Task: estimate the r2SCAN meta-GGA result for H_i in Mg6Pd [Cmcm, no. 63] (remark: in a cell of 14 atoms).
Answer: single-atom hydrogen binding energy in the host 0.03 eV and ΔV on adding one H atom 2.4 Å³

Q: What does r2SCAN meta-GGA give for H_i in tungsten aluminium boride [Cmcm, no. 63]?
A: The single-atom hydrogen binding energy in the host is -1.30 eV, the ΔV on adding one H atom is 2.2 Å³ and the total magnetic moment of the cell with one extra H atom relative to the pristine cell is 0.00 μB.

Task: estimate the r2SCAN meta-GGA result for interstitial H in Ta4NbC5 [R-3m].
Answer: single-atom hydrogen binding energy in the host -1.00 eV, ΔV on adding one H atom 2.2 Å³ and total magnetic moment of the cell with one extra H atom relative to the pristine cell 0.00 μB

Task: estimate the r2SCAN meta-GGA result for H_i in Pt2Cu3Be12Ge [Imm2, no. 44].
Answer: single-atom hydrogen binding energy in the host -1.32 eV, ΔV on adding one H atom 4.2 Å³ and total magnetic moment of the cell with one extra H atom relative to the pristine cell 0.00 μB

Q: What does r2SCAN meta-GGA give for H_i in β-NaFeO2-type magnesium silicon nitride (remark: in a cell of 32 atoms)?
A: The single-atom hydrogen binding energy in the host is -2.85 eV and the ΔV on adding one H atom is 2.8 Å³.

Q: What does r2SCAN meta-GGA give for H_i in CrTi2N3 [I4/mmm, no. 139]?
A: The single-atom hydrogen binding energy in the host is -2.42 eV, the ΔV on adding one H atom is 5.0 Å³ and the total magnetic moment of the cell with one extra H atom relative to the pristine cell is 0.44 μB.

Q: What does r2SCAN meta-GGA give for H_i in LiPrO2 [P21/c, no. 14] (remark: 4f moments left out)?
A: The single-atom hydrogen binding energy in the host is -1.93 eV, the ΔV on adding one H atom is 5.1 Å³ and the total magnetic moment of the cell with one extra H atom relative to the pristine cell is 1 μB.

Q: What does GGA-PBEsol give for H_i in Zr3Ir3SiP2 [P-62m, no. 189]?
A: The single-atom hydrogen binding energy in the host is -0.65 eV, the ΔV on adding one H atom is 2.6 Å³ and the total magnetic moment of the cell with one extra H atom relative to the pristine cell is 0.00 μB.

Task: estimate the r²SCAN+U result for interstitial H in Mg7MnO8 [Fm-3m].
Answer: single-atom hydrogen binding energy in the host -3.23 eV, ΔV on adding one H atom 3.9 Å³ and total magnetic moment of the cell with one extra H atom relative to the pristine cell 1 μB

Q: What does DFT-LDA give for H_i in Ni16GaSi31 [I-43m, no. 217]?
A: The single-atom hydrogen binding energy in the host is -1.29 eV, the ΔV on adding one H atom is 4.3 Å³ and the total magnetic moment of the cell with one extra H atom relative to the pristine cell is 0.00 μB.

Task: estimate the r2SCAN meta-GGA result for H_i in Nb29N50 [Amm2, no. 38].
Answer: single-atom hydrogen binding energy in the host 2.52 eV, ΔV on adding one H atom -0.4 Å³ and total magnetic moment of the cell with one extra H atom relative to the pristine cell -0.91 μB

Task: estimate the r2SCAN meta-GGA result for H_i in TaWCN [Pmm2, no. 25].
Answer: single-atom hydrogen binding energy in the host -0.77 eV, ΔV on adding one H atom 2.2 Å³ and total magnetic moment of the cell with one extra H atom relative to the pristine cell 0.00 μB

Q: What does r2SCAN meta-GGA give for H_i in Rh2InAl [P4/mmm, no. 123]?
A: The single-atom hydrogen binding energy in the host is -0.75 eV, the ΔV on adding one H atom is 4.4 Å³ and the total magnetic moment of the cell with one extra H atom relative to the pristine cell is 0.00 μB.

Task: estimate the r2SCAN meta-GGA result for H_i in Hf2GeSiO8 [I-4, no. 82].
Answer: single-atom hydrogen binding energy in the host -2.93 eV, ΔV on adding one H atom 8.0 Å³ and total magnetic moment of the cell with one extra H atom relative to the pristine cell 1 μB

Task: estimate the r2SCAN meta-GGA result for interstitial H in CaYMg17 [R3m].
Answer: single-atom hydrogen binding energy in the host 0.13 eV, ΔV on adding one H atom -0.4 Å³ and total magnetic moment of the cell with one extra H atom relative to the pristine cell 0.00 μB

Task: estimate the r2SCAN meta-GGA result for interstitial H in HfRuIrIn [F-43m].
Answer: single-atom hydrogen binding energy in the host -0.78 eV, ΔV on adding one H atom 3.8 Å³ and total magnetic moment of the cell with one extra H atom relative to the pristine cell 0.00 μB

Task: estimate the r2SCAN meta-GGA result for H_i in Nb5Co [Cmmm, no. 65] (remark: in a cell of 12 atoms).
Answer: single-atom hydrogen binding energy in the host 0.55 eV and ΔV on adding one H atom 1.5 Å³

Task: estimate the r2SCAN meta-GGA result for H_i in La2InAlO6 [P21/c, no. 14].
Answer: single-atom hydrogen binding energy in the host -3.07 eV and ΔV on adding one H atom 3.5 Å³

Task: estimate the r²SCAN+rVV10 result for H_i in BiInTe2 [R-3m, no. 166].
Answer: single-atom hydrogen binding energy in the host -1.25 eV, ΔV on adding one H atom -3.3 Å³ and total magnetic moment of the cell with one extra H atom relative to the pristine cell 0.00 μB

Q: What does r2SCAN meta-GGA give for H_i in TiMoC2 [I41/amd, no. 141]?
A: The single-atom hydrogen binding energy in the host is -1.40 eV, the ΔV on adding one H atom is 5.6 Å³ and the total magnetic moment of the cell with one extra H atom relative to the pristine cell is 0.00 μB.

Q: What does r²SCAN+rVV10 give for H_i in GaAl2As3 [I-4m2, no. 119]?
A: The single-atom hydrogen binding energy in the host is -1.89 eV, the ΔV on adding one H atom is 12.3 Å³ and the total magnetic moment of the cell with one extra H atom relative to the pristine cell is 0.41 μB.

Q: What does r2SCAN meta-GGA give for H_i in Pd2Ga2Al [P-3m1, no. 164]?
A: The single-atom hydrogen binding energy in the host is -0.84 eV, the ΔV on adding one H atom is 3.4 Å³ and the total magnetic moment of the cell with one extra H atom relative to the pristine cell is 0.00 μB.

Task: estimate the r2SCAN meta-GGA result for H_i in PrGa2Al2 [I4/mmm, no. 139] (remark: 4f moments left out).
Answer: single-atom hydrogen binding energy in the host -0.56 eV, ΔV on adding one H atom 2.3 Å³ and total magnetic moment of the cell with one extra H atom relative to the pristine cell 0.00 μB

Q: What does r2SCAN meta-GGA give for H_i in VMoC2 [P63/mmc, no. 194]?
A: The single-atom hydrogen binding energy in the host is -0.59 eV, the ΔV on adding one H atom is 2.8 Å³ and the total magnetic moment of the cell with one extra H atom relative to the pristine cell is 0.96 μB.